Sr2CuZn in R3m, uniaxially strained by +3.6% along [11-20] / AM05 (remark: doubtful) / N(E) within ~0.2 eV of E_F 0.614 states/eV per atom / Fermi velocity averaged over the Fermi surface 5.322 10⁵ m/s / strain energy -2.553 meV per atom / σ (uniaxial, tension positive) 0.541 GPa
NaAlSbH in P6_3mc / r²SCAN / electron effective mass 0.28 m_0
MgHgZn2S4 in R3m, under biaxial strain of +2.4% in the (0001) plane / PBEsol (remark: without LO-TO splitting) / maximum zone-center phonon frequency (no LO-TO splitting) 364 cm^-1
Y2VFeO2Se4 in C2/m / SevenNet-0 (machine-learned potential) / volume 17.4 Å3/atom